Simulation summary

When the bond-breaking step RuO3* → RuO2* + O* on carbon-precovered ruthenium (0001), 3.9 C nm⁻² (1.02 nm² cell) is calculated with rev-vdW-DF2 (remark: this method missed its lab check on clean surfaces' barriers; the layer rearranges into a higher form than its reference, and a lower one may exist; the search may have missed a lower arrangement of the layer), the reverse activation barrier from the separately adsorbed products is 0.81 eV.

We ran RPBE//rev-vdW-DF2 on the dissociation of C2H2* into CHC* and H* on the Al-terminated θ-CuAl2(001) surface precovered with 13.7 O atoms/nm² (1.46 nm² cell) (remark: the surface itself rearranges; the layer rearranges into a lower form than its reference; the layer has a lower arrangement that the search missed; counts from the reactant's rearranged layer; may include a further rebuilding of the surface) and found that its reverse activation barrier from the separately adsorbed products is 3.01 eV.

We ran optB88-vdW//rev-vdW-DF2 on decomposition of adsorbed Rh(CO)4 to adsorbed Rh(CO)3 and adsorbed CO on Rh(111) with 4.0 preadsorbed O atoms per nm² (1.01 nm² cell) (remark: the same calculation in rev-vdW-DF2 missed its lab check on clean surfaces' barriers; the layer rearranges into a higher form than its reference, and a lower one may exist; the search may have missed a lower arrangement of the layer) and found that its reverse activation barrier from the separately adsorbed products is 0.54 eV.

We ran r2SCAN+rVV10//rev-vdW-DF2 on the reaction CHC* → CH* + C* on Co/Si-terminated CoSi(100) precovered with 12.8 Si per nm² (1.17 nm² cell) (remark: the same calculation in rev-vdW-DF2 missed its lab check on clean surfaces' barriers; the surface itself rearranges; the barrier may be too high, as the path starts above the reactants' lowest state; the products may have a lower form, or attract; the slab's lower magnetic state isn't used) and found that its reverse activation barrier from the separately adsorbed products is 0.85 eV.

We ran rev-vdW-DF2 on the reaction C2H4* → CH2CH* + H* on Al/Sc-terminated Al3Sc(111) precovered with 13.8 N per nm² (1.16 nm² cell) (remark: this method missed its lab check on clean surfaces' barriers; the surface itself rearranges; the layer rearranges into a higher form than its reference, and a lower one may exist; the layer rearranges into a lower form than its reference; the layer has a lower arrangement that the search missed; the barrier may be too high, as the path starts above the reactants' lowest state; counts from the reactant's rearranged layer; the top may be too high, as its layer is in a higher form than the reactant's; the layer is metastable) and found that its reverse activation barrier from the separately adsorbed products is 2.30 eV.

When the reaction CO* → C* + O* on Si-terminated CoSi2(111) precovered with 16.1 Si per nm² (1.12 nm² cell) is calculated with rev-vdW-DF2 (remark: this method missed its lab check on clean surfaces' barriers; the surface itself rearranges), the reverse activation barrier from the separately adsorbed products is 1.66 eV.

When the reaction MoCp(CO)2* → Mo(CO)2* + (Cp)* on Mo(110) precovered with 11.4 O per nm² (1.75 nm² cell) is calculated with optB88-vdW//rev-vdW-DF2 (remark: the same calculation in rev-vdW-DF2 missed its lab check on clean surfaces' barriers; the layer rearranges into a higher form than its reference, and a lower one may exist; the layer has a lower arrangement that the search missed; the barrier may be far too high, as the path may not begin at the reactant's lowest pose), the reverse activation barrier from the separately adsorbed products is 2.13 eV.

We ran optB88-vdW//rev-vdW-DF2 on the reaction Ni(acac)* → Ni* + acac* on Al/Ni-terminated NiAl(110) precovered with 6.4 O per nm² (0.94 nm² cell, acac: acetylacetonate) (remark: the same calculation in rev-vdW-DF2 missed its lab check on clean surfaces' barriers; the saddle has no imaginary mode on a rigid slab; the search may have missed a lower arrangement of the layer) and found that its reverse activation barrier from the separately adsorbed products is 0.33 eV and its energy of the transition state less that on the clean surface, both relative to the gas is -0.46 eV.

When the elementary step *N2H4 → 2 *NH2 on Ir(111) in the presence of 7.8 preadsorbed NH species per nm² (1.03 nm² cell) is calculated with rev-vdW-DF2 (remark: this method missed its lab check on clean surfaces' barriers; the barrier may be too high, as the path starts above the reactants' lowest state; the layer rearranges into a higher form than its reference, and a lower one may exist), the reverse activation barrier from the separately adsorbed products is 1.31 eV and the energy of the transition state less that on the clean surface, both relative to the gas is 1.28 eV.

When the dissociation of adsorbed HCl into adsorbed Cl and H on the Si-terminated (112) surface of tetragonal MoSi2 at an initial nitrogen coverage of 9.7 atoms/nm² (1.24 nm² cell) is calculated with rev-vdW-DF2 (remark: this method missed its lab check on clean surfaces' barriers; the surface itself rearranges; the layer rearranges into a lower form than its reference; the layer has a lower arrangement that the search missed; the barrier may be too high, as the path starts above the reactants' lowest state; may include a further rebuilding of the surface), the reverse activation barrier from the separately adsorbed products is 2.70 eV.

When the WSi2(112) surface reaction WCl5* → WCl4* + Cl* (tetragonal structure, Si-terminated slab, 14.5 at./nm² of preadsorbed Si) (1.24 nm² cell) is calculated with r2SCAN+rVV10//rev-vdW-DF2 (remark: the same calculation in rev-vdW-DF2 missed its lab check on clean surfaces' barriers; the surface itself rearranges; an adsorbed state may be short-lived; the search may have missed a lower arrangement of the layer), the reverse activation barrier from the separately adsorbed products is 1.00 eV.

We ran optB88-vdW//rev-vdW-DF2 on the reaction SiH4* → SiH3* + H* on Ni/Si-terminated NiSi(111) precovered with 1.3 (Cp) per nm² (1.54 nm² cell) (remark: the same calculation in rev-vdW-DF2 missed its lab check on clean surfaces' barriers; the barrier may be too low, as DFT didn't follow the whole path) and found that its reverse activation barrier from the separately adsorbed products is 1.51 eV and its energy of the transition state relative to the gas-phase reactant is -0.07 eV.

When the reaction OH* → H* + O* on Al-terminated RuAl(100) precovered with 20.5 O per nm² (1.07 nm² cell) is calculated with rev-vdW-DF2 (remark: this method missed its lab check on clean surfaces' barriers; the surface itself rearranges; an adsorbed state may be short-lived; the layer has a lower arrangement that the search missed; the barrier may be too high, as the path starts above the reactants' lowest state; the saddle has no imaginary mode on a rigid slab; may include a further rebuilding of the surface), the reverse activation barrier from the separately adsorbed products is 2.16 eV.

We ran RPBE//rev-vdW-DF2 on the reaction Si2H6* → 2 SiH3* on Si-terminated C54-TiSi2(111) precovered with 4.4 CH3CH(CH3)O per nm² (1.36 nm² cell) (remark: the surface itself rearranges; an adsorbed state may be short-lived; the layer has a lower arrangement that the search missed; counts from the reactant's rearranged layer; the top may be too high, as its layer is in a higher form than the reactant's; the search may have missed a lower arrangement of the layer; only an estimate, as no saddle converged) and found that its reverse activation barrier from the separately adsorbed products is 0.22 eV.